2H-WSe2, complex of a Cl substitutional on Se and a Cl substitutional on Se, 2H polytype, at the measured lattice, charge 0, D3h symmetry by DFT-HSE06 (remark: the structure may be metastable in r2SCAN) => mean distance from Cl to 3 W neighbours (for the other of the defect's two Cl) 2.500 Å, mean distance from Cl to 3 W neighbours (for one of the defect's two Cl) 2.500 Å